* H interstitial near the o-HfO2(100)/a-SiO2 interface, 0.9 Å deep in the amorphous SiO2 measured from interface #1, number of bonds: 1 to O for charge +1 e, 1 to Si for charge -1 e: TASK (remark: one site in one model; shallow levels aren't counted) stable charge state with the Fermi level at the VBM of orthorhombic HfO2 1 e, lowest-energy charge state with the Fermi level at the conduction-band minimum of orthorhombic HfO2 -1 e